First-principles data

Within SevenNet-l3i5 (machine-learned potential), BaPd4O8 in R-3m is found to have a C44 of 16.37 GPa, a ν_H of 0.303, a polycrystalline longitudinal elastic wave velocity v_l of 4.514 km s⁻¹, a transverse elastic wave velocity in the polycrystal of 2.399 km s⁻¹ and a Θ_D (elastic) of 315.6 K.

Within MACE-MPA-0 (machine-learned potential), Fe2P-type Pt2Ge is found to have a C44 of 41.77 GPa, a ν_H of 0.431, a polycrystalline longitudinal elastic wave velocity v_l of 3.762 km s⁻¹, a transverse elastic wave velocity in the polycrystal of 1.306 km s⁻¹ and a Θ_D (elastic) of 176.5 K.

Within SevenNet-l3i5+D3(BJ) (machine-learned potential), MgCdBe2Te4 in P3m1 is found to have a C44 of 11.24 GPa, a ν_H of 0.335, a polycrystalline longitudinal elastic wave velocity v_l of 3.459 km s⁻¹, a transverse elastic wave velocity in the polycrystal of 1.722 km s⁻¹ and a Θ_D (elastic) of 189.8 K.

Al3Co2Fe in I4/mmm was studied in EAM (force field), where its C44 equals 70.61 GPa, its ν_H equals 0.368, its polycrystalline longitudinal elastic wave velocity v_l equals 5.750 km s⁻¹, its transverse elastic wave velocity in the polycrystal equals 2.625 km s⁻¹ and its Θ_D (elastic) equals 373.3 K.

CdLiLaAs2 in P3m1 was studied in PET-OMAD-S (machine-learned potential), where its C44 equals 33.63 GPa, its ν_H equals 0.273, its polycrystalline longitudinal elastic wave velocity v_l equals 4.205 km s⁻¹, its transverse elastic wave velocity in the polycrystal equals 2.350 km s⁻¹ and its Θ_D (elastic) equals 272.9 K.

IrTa4 in I4/m was studied in PET-OMat-S (machine-learned potential), where its C44 equals 83.20 GPa, its ν_H equals 0.347, its polycrystalline longitudinal elastic wave velocity v_l equals 4.307 km s⁻¹, its transverse elastic wave velocity in the polycrystal equals 2.083 km s⁻¹ and its Θ_D (elastic) equals 269.2 K.

Within PET-OMat-S (machine-learned potential), IrCo2Si2 in P3m1 is found to have a C44 of 81.61 GPa and a ν_H of 0.412.

Within MACE-MPA-0 (machine-learned potential), MoTiSi2C4 in P3m1 is found to have a C44 of 69.28 GPa, a ν_H of 0.305, a polycrystalline longitudinal elastic wave velocity v_l of 7.943 km s⁻¹, a transverse elastic wave velocity in the polycrystal of 4.210 km s⁻¹ and a Θ_D (elastic) of 617.8 K.

CoTi3Hf3Sb2 in P-62m was studied in PET-OMat-S (machine-learned potential), where its C44 equals 63.05 GPa, its ν_H equals 0.288, its polycrystalline longitudinal elastic wave velocity v_l equals 4.532 km s⁻¹, its transverse elastic wave velocity in the polycrystal equals 2.471 km s⁻¹ and its Θ_D (elastic) equals 306.2 K.

Cu2NiRh3 in P4mm was studied in PET-OMat-S (machine-learned potential), where its C44 equals 122.4 GPa, its ν_H equals 0.303, its polycrystalline longitudinal elastic wave velocity v_l equals 5.390 km s⁻¹, its transverse elastic wave velocity in the polycrystal equals 2.865 km s⁻¹ and its Θ_D (elastic) equals 406.6 K.

Within PBEsol, Ni4PdAuFe2 in P4/mmm is found to have a C44 of 128.3 GPa, a ν_H of 0.310, a polycrystalline longitudinal elastic wave velocity v_l of 5.429 km s⁻¹, a transverse elastic wave velocity in the polycrystal of 2.848 km s⁻¹ and a Θ_D (elastic) of 413.1 K.

Pt2Sn5 in R-3m was studied in PET-OMAD-S (machine-learned potential), where its C44 equals 17.08 GPa, its ν_H equals 0.414, its polycrystalline longitudinal elastic wave velocity v_l equals 3.193 km s⁻¹, its transverse elastic wave velocity in the polycrystal equals 1.224 km s⁻¹ and its Θ_D (elastic) equals 144.6 K.